Computed values

Task: estimate the rev-vdW-DF2 result for PbC2O4 [C2/c].
Answer: calculated E_gap 2.84 eV

Q: What does PBEsol+SOC give for Co2HfV [P4/mmm]?
A: The calculated E_gap is 0.00 eV.

Task: estimate the DFT (LDA) result for CsK2AsO4 [I-42m] (at 5 GPa).
Answer: calculated E_gap 3.85 eV

Task: estimate the DD-RSH-CAM result for CsRbCdMg2O4 [Cm].
Answer: calculated E_gap 4.60 eV

Q: What does CAM-B3LYP give for alpha-SnS [Pnma] (-0.75% biaxial strain in the (001) plane)?
A: The calculated E_gap is 3.84 eV.
In experiments on unstrained SnS (Pnma), the band gap is 1.1 eV.

Q: What does DFT-HSE06 give for 9R-BaRuO3 [R-3m] (+3.6% shear strain between [1-100] and [11-20])?
A: The calculated E_gap is 0.00 eV.

Task: estimate the DFT-r2SCAN result for CdZn2WAs4 [I-42m].
Answer: calculated E_gap 0.00 eV

Task: estimate the evGW@r2SCAN result for LaAlF6 [Fm-3m].
Answer: calculated E_gap 12.27 eV